Calculated properties

Calculations on the reaction of HCl with the titanium silicate model compound Ti(OH)3-OSi(OH)3 to break the Ti–O bond under aqueous conditions (explicit solvation by 3 extra waters, 1 molar etchant in preassociated form, bond from metal to entering group formed first) with ωB97M-V/C-PCM//B3LYP-D4 (remark: this method missed its lab check; includes the metal's uptake of water; the metal may hold too few waters; forms with a further bridge, which can be much lower, were left out) yield a free energy of the product complex with respect to the isolated reactants at 25 °C of 13.0 kJ/mol.
Calculations on the reaction of the HF2⁻ anion with SiHF2–GeH3 (model compound for SiGe) that cleaves the Si–Ge linkage in water (associative pathway, 3 additional explicit waters, etchant concentration 1 mol/L) with ωB97M-V/SMD//B3LYP-D4 (remark: this method missed its lab check) yield a free energy of the product complex with respect to the isolated reactants at 25 °C of -131.3 kJ/mol.
Calculations on the aqueous cleavage of the Si-Si bond of SiH(NH2)2-SiH3 (a cluster model of silicon-rich nitride) by OH⁻ (3 further explicit waters, etchant at 1 mol/L, associative path) with ωB97M-V/SMD//B3LYP-D4 (remark: this method missed its lab check) yield a free energy of the product complex with respect to the isolated reactants at 25 °C of -103.7 kJ/mol.
Calculations on Si-Si bond cleavage in Si(OH)3-SiH3 (a cluster model of silicon) by NH2O⁻ in aqueous solution (associative pathway, 3 additional explicit waters, etchant concentration 1 mol/L) with r2SCAN-D4/SMD//B3LYP-D4 (remark: this method missed its lab check) yield a free energy of the product complex with respect to the isolated reactants at 25 °C of -113.7 kJ/mol.
With ωB97M-V/C-PCM//B3LYP-D4, we obtain for the aqueous cleavage of the Si-Si bond of SiH3-SiH3 (a cluster model of silicon) by OH⁻ with N(CH3)4⁺ (3 additional explicit water molecules, 1 M preassociated etchant, associative pathway) (remark: this method missed its lab check) a free energy of the product complex with respect to the isolated reactants at 25 °C of -92.8 kJ/mol.
With PBE0-D3(BJ)/SMD//B3LYP-D4, we obtain for the aqueous reaction Si(NHSiH3)2F-NHSiH3 + HF + CH3COOH (Si–N cleavage, silicon nitride cluster model) (3 additional explicit water molecules, 1 M preassociated etchant, associative pathway) (remark: this method missed its lab check) a free energy of the product complex with respect to the isolated reactants at 25 °C of -29.4 kJ/mol.
Calculations on H2O2-mediated Ge–O bond scission in the GeO2 model cluster GeCl3-OGeH3 in water without cleavage of the etchant's O–O bond (associative pathway, 3 additional explicit waters, etchant concentration 1 mol/L) with ωB97M-V/C-PCM//B3LYP-D4 (remark: this method missed its lab check) yield a free energy of the product complex with respect to the isolated reactants at 25 °C of 41.1 kJ/mol.
With DLPNO-CCSD(T)/CBS//B3LYP-D4 plus ωB97M-V/SMD solvation, we obtain for the aqueous cleavage of the Si-Sn bond of SiH3-SnH3 (a cluster model of SiGeSn) by HF2⁻ (3 further explicit waters, etchant at 1 mol/L, associative path) (remark: this method missed its lab check) a free energy of the product complex with respect to the isolated reactants at 25 °C of -50.2 kJ/mol.
Calculations on the aqueous cleavage of the Si-O bond of SiF2-O in the ring SiF2O(SiH2O)2 (a cluster model of strained SiO2) by water (microsolvated by 3 additional waters, in pure water, associative channel) with LC-ωPBE-D3(BJ)/SMD//B3LYP-D4 (remark: this method missed its lab check) yield a free energy of the product complex with respect to the isolated reactants at 25 °C of 0.3 kJ/mol.
Calculations on Si(OH)3-SiH3 + OH⁻ + N(CH3)4⁺ (aqueous Si–Si cleavage, Si cluster model) (3 additional explicit water molecules, 1 M preassociated etchant, associative pathway) with r2SCAN-D4/SMD//B3LYP-D4 (remark: this method missed its lab check) yield a free energy of the product complex with respect to the isolated reactants at 25 °C of -122.9 kJ/mol.
Calculations on the aqueous cleavage of the In-P bond of In(OH)2(H2O)-PH2 (a cluster model of InP) by H2SO4 (3 further explicit waters, etchant at 1 mol/L, its parts already together, a path on which the metal first binds the new group) with ωB97M-V/SMD//B3LYP-D4 (remark: this method missed its lab check; includes the metal's uptake of water; the metal may hold too few waters) yield a free energy of the product complex with respect to the isolated reactants at 25 °C of -75.3 kJ/mol.
With ωB97M-V/SMD//B3LYP-D4, we obtain for the reaction of the HF2⁻ anion with VO(OH)2–OVO(OH)2 (model compound for V2O5) that cleaves the V–O linkage in water (extra explicit waters: 3, etchant: 1 M, path: new group binds to the metal first) (remark: this method missed its lab check; includes the metal's uptake of water; the metal may hold too few waters; forms with a further bridge, which can be much lower, were left out) a free energy of the product complex with respect to the isolated reactants at 25 °C of 1.1 kJ/mol.
With LC-ωPBE-D3(BJ)/SMD//B3LYP-D4, we obtain for water attack facilitated by NH3(aq) on the SiN_x model cluster SiF3-N(SiH3)2 with rupture of the Si–N bond (associative pathway, 3 additional explicit waters, etchant concentration 1 mol/L) (remark: this method missed its lab check) a free energy of the product complex with respect to the isolated reactants at 25 °C of -65.4 kJ/mol.
With ωB97M-V/C-PCM//B3LYP-D4, we obtain for the H3PO4-aided aqueous reaction of water with the SiCN model cluster Si(CH3)2(NH2)-NHSiH3 that breaks the Si–N bond (associative pathway, 3 additional explicit waters, etchant concentration 1 mol/L) (remark: this method missed its lab check) a free energy of the product complex with respect to the isolated reactants at 25 °C of -23.8 kJ/mol.
Calculations on Si-Si bond cleavage in SiH2(OH)-SiH3 (a cluster model of silicon) by HF2⁻ in aqueous solution (associative pathway, 3 additional explicit waters, etchant concentration 1 mol/L) with PBE0-D3(BJ)/SMD//B3LYP-D4 (remark: this method missed its lab check) yield a free energy of the product complex with respect to the isolated reactants at 25 °C of -81.3 kJ/mol.
With r2SCAN-D4/SMD//B3LYP-D4, we obtain for the aqueous cleavage of the Si-N bond of Si(OSi(OH)3)(OH)2-NHSiH3 (a cluster model of nitride with silica on it) by HF2⁻ (associative pathway, 3 additional explicit waters, etchant concentration 1 mol/L) (remark: this method missed its lab check) a free energy of the product complex with respect to the isolated reactants at 25 °C of -57.3 kJ/mol.
With ωB97M-V/C-PCM//B3LYP-D4, we obtain for Sn-O bond breaking by F⁻(aq) in SnO2 modeled as a Sn(OH)3-OSn(OH)3 cluster (extra explicit waters: 4, etchant: 1 M, path: new group binds to the metal first) (remark: this method missed its lab check; includes the metal's uptake of water; the metal may hold too few waters; forms with a further bridge, which can be much lower, were left out) a free energy of the product complex with respect to the isolated reactants at 25 °C of -103.2 kJ/mol.
Calculations on the attack of aqueous OH⁻ on SiGe beneath its native oxide (modeled by the Si(OSiH3)3-GeH3 cluster) with rupture of the Si–Ge bond (associative pathway, 3 additional explicit waters, etchant concentration 1 mol/L) with ωB97M-V/SMD//B3LYP-D4 (remark: this method missed its lab check) yield a free energy of the product complex with respect to the isolated reactants at 25 °C of -117.3 kJ/mol.
Calculations on the aqueous cleavage of the Si-O bond of SiF3-OSi(OH)2F (a cluster model of SiO2) by HF with H3O⁺ (3 further explicit waters, etchant at 1 mol/L, its parts already together, associative path) with PBE0-D3(BJ)/SMD//B3LYP-D4 (remark: this method missed its lab check) yield a free energy of the product complex with respect to the isolated reactants at 25 °C of 35.2 kJ/mol.
Calculations on the cleavage of the SiF-Si bond beneath the dimer of the H-capped Si9 cage model of Si(100) by OH⁻ in water (associative pathway, 3 additional explicit waters, etchant concentration 1 mol/L) with r2SCAN-D4/SMD//B3LYP-D4 (remark: this method missed its lab check) yield a free energy of the product complex with respect to the isolated reactants at 25 °C of -109.2 kJ/mol.
With r2SCAN-D4/SMD//B3LYP-D4, we obtain for the attack of H3PO4(aq) that breaks the Si–N bond of Si(NH2)2(OH)-N(SiH3)2 (a cluster representing silicon nitride) (associative pathway, 3 additional explicit waters, etchant concentration 1 mol/L) (remark: this method missed its lab check) a free energy of the product complex with respect to the isolated reactants at 25 °C of -37.3 kJ/mol.
With PBE0-D3(BJ)/SMD//B3LYP-D4, we obtain for the Si-O bond-breaking reaction in wet etching of borosilicate glass (modeled as a Si(OH)3-OB(OH)2 cluster) by aqueous HF2⁻ (associative pathway, 3 additional explicit waters, etchant concentration 1 mol/L) (remark: this method missed its lab check) a free energy of the product complex with respect to the isolated reactants at 25 °C of -13.4 kJ/mol.
Calculations on the aqueous cleavage of the Si-Si bond of SiH2-Si on an edge of a ten-atom cage cut from silicon and capped with H, as on a (100) face (a cluster model of silicon) by OH⁻ (3 further explicit waters, etchant at 1 mol/L, associative path) with LC-ωPBE-D3(BJ)/SMD//B3LYP-D4 (remark: this method missed its lab check) yield a free energy of the product complex with respect to the isolated reactants at 25 °C of -36.8 kJ/mol.
Calculations on the aqueous cleavage of the Ge-Ge bond of GeH3-GeH3 (a cluster model of germanium) by HF (3 further explicit waters, etchant at 1 mol/L, direct path with no adduct) with r2SCAN-D4/SMD//B3LYP-D4 (remark: this method missed its lab check; a structure keeps a stray imaginary mode) yield a free energy of the product complex with respect to the isolated reactants at 25 °C of 36.2 kJ/mol.
With PBE0-D3(BJ)/SMD//B3LYP-D4, we obtain for the aqueous cleavage of the Si-O bond of Si(OH)2F-OSi(OH)3 (a cluster model of SiO2) by H3PO4 (3 further explicit waters, etchant at 1 mol/L, associative path) (remark: this method missed its lab check) a free energy of the product complex with respect to the isolated reactants at 25 °C of 25.0 kJ/mol.
With ωB97M-V/SMD//B3LYP-D4, we obtain for the aqueous cleavage of the Si-O bond of Si(OSiH3)3-OH (a cluster model of SiO2) by HF2⁻ (3 further explicit waters, etchant at 1 mol/L, associative path) (remark: this method missed its lab check) a free energy of the product complex with respect to the isolated reactants at 25 °C of -4.0 kJ/mol.
With ωB97M-V/SMD//B3LYP-D4, we obtain for the aqueous cleavage of the Sn-O bond of Sn(CH3)(OH)2-OSn(OH)2CH3 (a cluster model of a tin-oxo resist) by H2O2 (keeping its O-O bond) (3 further explicit waters, etchant at 1 mol/L, a path on which the metal first binds the new group) (remark: this method missed its lab check; includes the metal's uptake of water; the metal may hold too few waters; forms with a further bridge, which can be much lower, were left out) a free energy of the product complex with respect to the isolated reactants at 25 °C of 7.3 kJ/mol.
Calculations on the reaction in which H2O2 oxidizes the Si-Si bond of the silicon model cluster SiH2(OH)-SiH3 in water (extra explicit H2O: 3, etchant: 1 mol/L, reaction type: multistep oxidation) with ωB97M-V/SMD//B3LYP-D4 (remark: this method missed its lab check) yield a free energy of the product complex with respect to the isolated reactants at 25 °C of -519.7 kJ/mol.
Calculations on the Ge–Ge bond-breaking reaction of N(CH3)4⁺/OH⁻ with Ge(GeH3)(OH)2-GeH3, a cluster model for germanium, in water (3 additional explicit water molecules, 1 M preassociated etchant, associative pathway) with LC-ωPBE-D3(BJ)/SMD//B3LYP-D4 (remark: this method missed its lab check) yield a free energy of the product complex with respect to the isolated reactants at 25 °C of -6.1 kJ/mol.
Calculations on aqueous-phase Si–N bond cleavage by H2O in the silicon nitride model cluster Si(NHSiH3)2F-NHSiH3 (microsolvated by 3 additional waters, in pure water, associative channel) with ωB97M-V/SMD//B3LYP-D4 (remark: this method missed its lab check) yield a free energy of the product complex with respect to the isolated reactants at 25 °C of -24.2 kJ/mol.
Calculations on water-induced B–O bond scission in aqueous B(OH)2-OB(OH)2 (a molecular model of B2O3) (microsolvated by 3 additional waters, in pure water, associative channel) with ωB97M-V/C-PCM//B3LYP-D4 (remark: this method missed its lab check) yield a free energy of the product complex with respect to the isolated reactants at 25 °C of 5.9 kJ/mol.
Calculations on the aqueous cleavage of the Si-Si bond of SiH2(OH)-Si(GeH3)3 (a cluster model of SiGe) by HF2⁻ (3 further explicit waters, etchant at 1 mol/L, associative path) with LC-ωPBE-D3(BJ)/SMD//B3LYP-D4 (remark: this method missed its lab check) yield a free energy of the product complex with respect to the isolated reactants at 25 °C of -73.3 kJ/mol.